Simulation summary

Calculations on potassium yttrium gallium telluride (K2YGaTe4) (space group P-1) with DFT-r2SCAN yield an E_form of -1.19 eV/atom. Calculations on CsAsS2 (space group P2_1/c) with DFT-HSE06 yield a calculated minimum direct band gap of 3.36 eV. Calculations on Zn2Fe(CN)6 (space group P-31m) with DFT-r2SCAN yield a net magnetic moment μ of 0.00 μB per atom. Calculations on Ag2Sn2Te3 (space group R-3m) with DFT-r2SCAN yield an optical dielectric constant calculated with r2SCAN of 28.30.